Compound; Space group; System; Theory; Remark; Top optical phonon [cm-1]
AlB4N5; I-4; at 8 GPa; DFT (PBEsol); without LO-TO splitting; 1057
Ba2GdSbO6; Fm-3m; -; MACE-MPA-0 (machine-learned potential); without LO-TO splitting; 713
orthorhombic Ba₂Cu₃S₅; Cmmm, No. 65; +2% biaxial strain in the (001) plane; DFT (r2SCAN); without LO-TO splitting; 342
full-Heusler NbFe₂Al; -; -; DFT (PBEsol); without LO-TO splitting; 347
monoclinic GeSi₃C₆; Cm, No. 8; at 10 GPa; DFT (PBEsol); without LO-TO splitting; 1116
Ca2CdIBr5; Cm; -; r²SCAN+D3(BJ); without LO-TO splitting; 237
tetragonal La₂NiO₂; I4/mmm, No. 139; -; DFT (r2SCAN); "doubtful: the cell's symmetry or starting geometry may have kept it from a lower structure; without LO-TO splitting"; 292
trigonal Ni₂AuSn₂; P3m1, No. 156; at 6 GPa; hybrid DFT (HSE06); without LO-TO splitting; 258
monoclinic AlGaP₂O₈; Cm, No. 8; on the lattice of AlGaV2O8; DFT (PBEsol); without LO-TO splitting; 1128
NbWSi; Pnma; -; DFT (PBEsol); without LO-TO splitting; 456
tetragonal Ba₂RuCuN; P4/mmm, No. 123; -; HSEsol; without LO-TO splitting; 720
Ge5SiN8; F-43m; -; DFT (r2SCAN); without LO-TO splitting; 883
tetragonal CsSrH₂F; P4/mmm, No. 123; at 1 GPa; hybrid DFT (HSE06); without LO-TO splitting; 1094
monoclinic Mg₂Sc₂MoWO₈; C2/m, No. 12; +1.5% uniaxial strain along [010], other dimensions held; hybrid DFT (HSE06); "not the ground state; without LO-TO splitting"; 648
SrZrSi2O7; Cmcm; -; rigid-ion Morse (force field); without LO-TO splitting; 1050
tetragonal Ta₃NbMo₂; P4/mmm, No. 123; -; DFT (PBEsol); without LO-TO splitting; 224
In4NPAs2; R3m; -; DFT (r2SCAN); without LO-TO splitting; 504
monoclinic Zn₃BiI₃; Pm, No. 6; -; PET-OMAD-S (machine-learned potential); without LO-TO splitting; 208
orthorhombic Cu₂ZnSiS₂Se₂; Fmm2, No. 42; at 6 GPa; hybrid DFT (HSE06); without LO-TO splitting; 511
NbIrTiAl; F-43m; -; DFT-LDA; "not the ground state; doubtful; without LO-TO splitting"; 312
PbTe3; P4/mmm; on the lattice of SnTe3; DFT (PBEsol); without LO-TO splitting; 145
trigonal MgCd₂S₃; P3m1, No. 156; -3% biaxial strain in the (0001) plane, other dimensions held; DFT (PBEsol); without LO-TO splitting; 399
rhombohedral Pb₅Se₄Te; R3̄m, No. 166; +2% biaxial strain in the (0001) plane, other dimensions held; DFT (PBEsol); without LO-TO splitting; 136
tetragonal CuGa₃As₂Te₂; P4̄m2, No. 115; +1% biaxial strain in the (110) plane, other dimensions held; PET-OMat-S+D3(BJ) (machine-learned potential); without LO-TO splitting; 251